At the PBEsol level, N<sub>2</sub>NbNi (R-3m) shows a formation energy of -0.40 eV/atom.
At the r²SCAN level, N<sub>6</sub>Ta<sub>3</sub>Ti (Cmm2) shows a formation energy of -1.26 eV/atom.